Calculated properties

Crystal	Space group	Case	Theory	Surface energy γ̄ (mean of top and bottom surfaces) [J m⁻²]	Isotropic part of the mean tensile surface stress [N/m]
orthorhombic Y2RhB10(100)	Pbam	terminated by a half-occupied layer of B over 2 B and, on the other side, terminated by a half-occupied layer of B over Y	DFT (r2SCAN)	2.51	0.6